DFT results

[r2SCAN+rVV10] film of Cu(111) on TaP(103): ideal work of separation (W_sep) = 2.89 J m-2, d_min (film–substrate) = 2.22 Å, contact potential = -0.0453 eV
[r2SCAN] orthorhombic B₃Y (space group No. 38): magnetic moment per atom = 0.00 Bohr magnetons per atom
[r2SCAN+rVV10] film of V(110) on Mg₃Sb₂(0001) (remark: this method failed a lab check: work of separation): ideal work of separation (W_sep) = 2.26 J m-2
[r2SCAN+rVV10] film of YN(100) on CaO(100): ideal work of separation (W_sep) = 2.12 J m-2, d_min (film–substrate) = 2.43 Å, interfacial dipole = 1.10 eV